monoclinic ZrO2 (space group P2_1/c, #14), Fe_Zr defect; DD-RSH-CAM; distance between Fe and its nearest neighbor O in the -1 charge state: 1.96 Å; off-center distance of the Fe dopant, charge state -1: 0.14 Å; distance between Fe and its nearest neighbor O in the -2 charge state: 2.10 Å; off-center distance of the Fe dopant, charge state -2: 0.08 Å
ordered Hf0.5Zr0.5O2 (space group P-1, #2), Fe_i defect, ordered alloy; DD-RSH-CAM; distance between Fe and its nearest neighbor O in the +4 charge state: 1.78 Å; distance between Fe and its nearest neighbor O in the +3 charge state: 1.81 Å; distance between Fe and its nearest neighbor O in the +2 charge state: 1.96 Å; distance between Fe and its nearest neighbor O in the +1 charge state: 1.98 Å; distance between Fe and its nearest neighbor O in the 0 charge state: 1.99 Å; distance between Fe and its nearest neighbor O in the -2 charge state: 1.98 Å
MgO (space group Fm-3m), Fe on Mg's site; DD-RSH-CAM; distance between Fe and its nearest neighbor O in the +2 charge state: 1.93 Å; off-center distance of the Fe dopant, charge state +2: 0.13 Å; distance between Fe and its nearest neighbor O in the +1 charge state: 2.04 Å; off-center distance of the Fe dopant, charge state +1: 0.00 Å; distance between Fe and its nearest neighbor O in the 0 charge state: 2.10 Å; off-center distance of the Fe dopant, charge state 0: 0.00 Å
sinoite (Si2ON2), Fe_i defect; DD-RSH-CAM; distance between Fe and its nearest neighbor O in the +2 charge state: 2.15 Å; distance between Fe and its nearest neighbor O in the +1 charge state: 2.25 Å; distance between Fe and its nearest neighbor N in the -1 charge state: 2.07 Å; distance between Fe and its nearest neighbor N in the -2 charge state: 2.20 Å; distance between Fe and its nearest neighbor N in the -3 charge state: 2.15 Å
cubic SrTiO3, Fe_Sr defect; HSE06; distance between Fe and its nearest neighbor O in the +2 charge state: 1.87 Å; off-center distance of the Fe dopant, charge state +2: 1.11 Å; distance between Fe and its nearest neighbor O in the +1 charge state: 1.94 Å; off-center distance of the Fe dopant, charge state +1: 1.03 Å; distance between Fe and its nearest neighbor O in the 0 charge state: 2.07 Å; off-center distance of the Fe dopant, charge state 0: 0.88 Å
MgAl2O4 spinel (space group Fd-3m, #227), Fe_Al defect; DD-RSH-CAM; distance between Fe and its nearest neighbor O in the -1 charge state: 2.07 Å; off-center distance of the Fe dopant, charge state -1: 0.00 Å